First-principles data

- Pd2Al3 in P-3m1, free-standing 0.8 nm thick (10-10) film, 7 atomic layers, both faces Al-terminated, 300 K, current along [1-210]: RPBE on rescaled r2SCAN geometries (remark: not checked against measurements) Sharvin conductance per unit width with E$_{F}$ shifted by -0.2 eV 4.83 G₀/nm, Sharvin conductance per unit width with E$_{F}$ shifted by -0.1 eV 4.59 G₀/nm, Sharvin conductance per unit width with E$_{F}$ shifted by +0.1 eV 5.73 G₀/nm, Sharvin conductance per unit width with E$_{F}$ shifted by +0.2 eV 6.97 G₀/nm